{"formula": "Hf2CoNi6", "case": "(001) film, about 12 Å thick (on the ordered crystal's own axes), with Pd for the outermost Ni", "xc": "r2SCAN", "magnetization M [μ_B/atom]": 0.22}
{"formula": "SmNi2Sb2(100) surface", "sg": "P4/nmm", "case": "film thickness 4.4 Å", "xc": "PBEsol", "remark": "not the ground state", "magnetization M [μ_B/atom]": 1.13}
{"formula": "Sc2CrF8(110) surface", "sg": "C2/m", "case": "film thickness 10.2 Å", "xc": "PBEsol+U", "magnetization M [μ_B/atom]": 0.36}
{"formula": "InMnVF6", "sg": "P312", "xc": "PBEsol+U", "magnetization M [μ_B/atom]": 0.78}
{"formula": "GdPtP(11-20) surface", "sg": "P-6m2", "case": "film thickness 10.3 Å", "xc": "r2SCAN", "magnetization M [μ_B/atom]": 2.37}
{"formula": "RbCo2Se2(101) surface", "sg": "I4/mmm", "case": "film thickness 11.0 Å", "xc": "r2SCAN", "magnetization M [μ_B/atom]": 0.77}
{"formula": "MnAuAg(110) surface", "sg": "I4mm", "case": "film thickness 11.8 Å", "xc": "LDA", "magnetization M [μ_B/atom]": 1.38}
{"formula": "MnAu3(0001) surface", "sg": "P6_3/mmc", "case": "film thickness 4.7 Å", "xc": "r2SCAN", "remark": "not the ground state", "magnetization M [μ_B/atom]": 1.15}